Calculated properties

Q: What does DFT-r2SCAN give for BaPt3Ag2 (space group P6/mmm) (remark: without LO-TO splitting)?
A: The highest zone-center phonon is 205 cm-1.

Q: What does spline MEAM (force field) give for W (space group Pm-3n) (+0.75% biaxial strain in the (001) plane)?
A: The lowest optical phonon at the zone centre (negative if imaginary) is 59.51 cm⁻¹.